Q: What does HSE06 hybrid DFT give for CsAlF4 (cesium aluminum fluoride) (space group P4/mmm)?
A: The E_form is -3.49 eV atom⁻¹.

Q: What does r2SCAN meta-GGA give for YScPt2 intermetallic (space group P6_3/mmc)?
A: The E_form is -1.27 eV atom⁻¹.